r²SCAN+rVV10 run on C8H5F (P21/c) finished: formation energy relative to the convex hull = 350 meV atom⁻¹, atomization energy per atom = 5.28 eV/atom, crystallographic density D_x = 1.38 g/cc